{"compound": "nitrogen vacancy with added fluorine near the interface between Si3N4 and (001) silicon", "system": "distance from interface 1 into the amorphous Si3N4: 0.3 Å", "method": "HSE", "remark": "one site in one model; the defect moves or rebonds away from this site; includes a wider rearrangement of the stack; its depth differs with its charge; not checked against measurements", "ΔE_rxn for passivation (ref. molecular F2, EF at Si midgap, neg. = exothermic) [eV]": -5.78, "reaction energy ΔE of defect + HF → passivated defect + 1/2 H2 (Fermi level at Si midgap, negative when exothermic) [eV]": -2.88}
{"compound": "V_O + 2 F near the a-ZrO2/a-SiO2 interface", "system": "distance from interface 1 into the amorphous ZrO2: 0.3 Å", "method": "HISS", "remark": "one site in one model; a lower structure may be missing; not checked against measurements", "passivation energy with respect to molecular F2 for EF at midgap of amorphous ZrO2 (exothermic < 0) [eV]": -8.01, "passivation reaction energy (negative if exothermic) from 2 HF, releasing H2, Fermi level at mid-gap of amorphous ZrO2 [eV]": -1.93}
{"compound": "triply Ge-backbonded Ge dangling-bond defect with additional F close to where GeO2 meets the (001) face of germanium", "system": "at a depth of 1.4 Å in the Ge from interface 2", "method": "r²SCAN", "remark": "one site in one model; the site was built around H, so may be tight; a lower structure may be missing; not checked against measurements", "ΔE_rxn for passivation (ref. molecular F2, EF at Ge midgap, neg. = exothermic) [eV]": -3.23, "reaction energy ΔE of defect + HF → passivated defect + 1/2 H2 (Fermi level at Ge midgap, negative when exothermic) [eV]": -0.42}
{"compound": "an O dangling bond (backed by one Si) with added F near the interface of SiO2 on the polar faces of 4H-SiC", "system": "3.3 Å into the amorphous SiO2 from interface 1, the Si face, (0001), of 4H-SiC against SiO2", "method": "HSE", "remark": "one site in one model; the site was built around H, so may be tight; a lower structure may be missing; the passivant doesn't stay bonded at the defect; the defect moves or rebonds away from this site; its depth differs with its charge; not checked against measurements", "ΔE_rxn of passivation by atom exchange with molecular F2 (< 0 if exothermic, mid-gap Fermi level in 4H-SiC) [eV]": -3.63, "reaction energy for defect + HF → passivated defect + 1/2 H2 (negative if exothermic), Fermi level at midgap of 4H-SiC [eV]": -0.73}
{"compound": "N vacancy with added F near the Al2O3/Al0.25Ga0.75N(0001) interface", "system": "interface 1 (Al2O3 on Ga-polar Al0.25Ga0.75N(0001)), 1.5 Å into the Al0.25Ga0.75N", "method": "HISS", "remark": "one site in one model; the defect moves or rebonds away from this site; not checked against measurements", "passivation energy ΔE_pass w.r.t. molecular F2 at EF − E_VBM = Eg/2 in Al0.25Ga0.75N (< 0 if exothermic) [eV]": -3.81, "energy of passivation by HF with release of 1/2 H2 (exothermic if negative), Fermi level at mid-gap of Al0.25Ga0.75N [eV]": -0.77}
{"compound": "HfO2/SiO2 on Si(110)", "system": "Si dangling bond (backed by three Si, a centre of the Pb family) with added F near the interface, 0.9 Å into the Si from interface 1, the upper (110) face of Si against SiO2", "method": "HSE", "remark": "one site in one model; the site was built around H, so may be tight; a lower structure may be missing; not checked against measurements", "ΔE_rxn for passivation (ref. molecular F2, EF at Si midgap, neg. = exothermic) [eV]": -4.14, "reaction energy ΔE of defect + HF → passivated defect + 1/2 H2 (Fermi level at Si midgap, negative when exothermic) [eV]": -1.23}
{"compound": "•N≡Ga2Al dangling bond with an added F, near the interface of SiO2 on polar-face Al0.25Ga0.75N", "system": "interface 2 (SiO2 on N-polar Al0.25Ga0.75N(000-1)), 1.1 Å into the Al0.25Ga0.75N", "method": "r²SCAN", "remark": "one site in one model; the site was built around H, so may be tight; a lower structure may be missing; the passivant doesn't stay bonded at the defect; the defect moves or rebonds away from this site; not checked against measurements", "passivation energy ΔE_pass w.r.t. molecular F2 at EF − E_VBM = Eg/2 in Al0.25Ga0.75N (< 0 if exothermic) [eV]": -1.28, "energy of passivation by HF with release of 1/2 H2 (exothermic if negative), Fermi level at mid-gap of Al0.25Ga0.75N [eV]": 1.54}
{"compound": "V_O–2F complex near the o-Hf0.5Zr0.5O2(100)/a-Al2O3 interface", "system": "distance from interface 1 into the amorphous Al2O3: 0.0 Å", "method": "r²SCAN", "remark": "one site in one model; a lower structure may be missing; not checked against measurements", "passivation energy E_pass (F2-molecule reference, negative = exothermic) at midgap Fermi level of orthorhombic Hf0.5Zr0.5O2 [eV]": -7.70, "passivation reaction energy (negative if exothermic) from 2 HF, releasing H2 (Fermi level at mid-gap of orthorhombic Hf0.5Zr0.5O2) [eV]": -2.07}
{"compound": "•N≡Ga3 dangling bond with an added F, near the interface of Si3N4 on polar-face GaN", "system": "interface 2 (Si3N4 on N-polar GaN(000-1)), 1.1 Å into the GaN", "method": "HISS", "remark": "one site in one model; the site was built around H, so may be tight; a lower structure may be missing; the passivant doesn't stay bonded at the defect; the defect moves or rebonds away from this site; its depth differs with its charge; not checked against measurements", "passivation energy ΔE_pass w.r.t. molecular F2 at EF − E_VBM = Eg/2 in GaN (< 0 if exothermic) [eV]": -2.60, "energy of passivation by HF with release of 1/2 H2 (exothermic if negative), Fermi level at mid-gap of GaN [eV]": 0.44}
{"compound": "interface between Si2N2O and Si(001)", "system": "Si dangling bond (backed by three Si, a centre of the Pb family) with added F near the interface, at a depth of 0.9 Å in the Si from interface 1", "method": "r²SCAN", "remark": "one site in one model; the site was built around H, so may be tight; a lower structure may be missing; not checked against measurements", "ΔE_rxn for passivation (ref. molecular F2, EF at Si midgap, neg. = exothermic) [eV]": -4.66, "reaction energy ΔE of defect + HF → passivated defect + 1/2 H2 (Fermi level at Si midgap, negative when exothermic) [eV]": -1.85}
{"compound": "V_S + F near the interface of amorphous HfO2 on single-layer WS2", "system": "z = 1.5 Å into the WS2 monolayer, with z = 0 at interface 1", "method": "HISS", "remark": "one site in one model; not checked against measurements", "reaction energy for passivation exchanging atoms with gas-phase F2, Fermi level at mid-gap of monolayer WS2, exothermic negative [eV]": -3.46, "passivation reaction energy (negative if exothermic) from HF, releasing 1/2 H2 (Fermi level at mid-gap of monolayer WS2) [eV]": -0.42}
{"compound": "Si dangling bond with O_3 back-bonding and an added F, near the SiO2-on-Si(111) interface", "system": "distance from interface 2 into the amorphous SiO2: 4.8 Å", "method": "HSE", "remark": "one site in one model; the site was built around H, so may be tight; a lower structure may be missing; not checked against measurements", "ΔE_rxn for passivation (ref. molecular F2, EF at Si midgap, neg. = exothermic) [eV]": -6.18, "reaction energy ΔE of defect + HF → passivated defect + 1/2 H2 (Fermi level at Si midgap, negative when exothermic) [eV]": -3.27}
{"compound": "2 F at a regular As–As bond near the interface of Al2O3 on GaAs(001) with an As-terminated surface", "system": "1.0 Å below the upper Al2O3/As-terminated GaAs(001) interface (interface 1), in the GaAs", "method": "HISS", "remark": "one site in one model; the passivant doesn't stay bonded at the defect; the defect moves or rebonds away from this site; not checked against measurements", "passivation energy ΔE_pass w.r.t. molecular F2 at EF − E_VBM = Eg/2 in GaAs (< 0 if exothermic) [eV]": -10.12, "passivation reaction energy (negative if exothermic) from 2 HF, releasing H2 (Fermi level at mid-gap of GaAs) [eV]": -4.04}
{"compound": "C_O with added F near the a-Al2O3/a-InGaZnO4 interface", "system": "distance from interface 1 into the amorphous InGaZnO4: 2.8 Å", "method": "r²SCAN", "remark": "one site in one model; includes a wider rearrangement of the stack; an unsure charge correction; not checked against measurements", "passivation energy with respect to molecular F2 for EF at midgap of amorphous InGaZnO4 (exothermic < 0) [eV]": -2.92, "passivation reaction energy at the midgap Fermi level of amorphous InGaZnO4, HF consumed and 1/2 H2 formed (negative if exothermic) [eV]": -0.10}
{"compound": "•Al≡N3 dangling bond with an added F, near the interface of Si3N4 on polar-face Al0.25Ga0.75N", "system": "in the Al0.25Ga0.75N layer, 0.7 Å from its metal-polar (0001) boundary with Si3N4 (interface 1)", "method": "HISS", "remark": "one site in one model; the site was built around H, so may be tight; a lower structure may be missing; not checked against measurements", "passivation energy ΔE_pass w.r.t. molecular F2 at EF − E_VBM = Eg/2 in Al0.25Ga0.75N (< 0 if exothermic) [eV]": -4.94, "energy of passivation by HF with release of 1/2 H2 (exothermic if negative), Fermi level at mid-gap of Al0.25Ga0.75N [eV]": -1.90}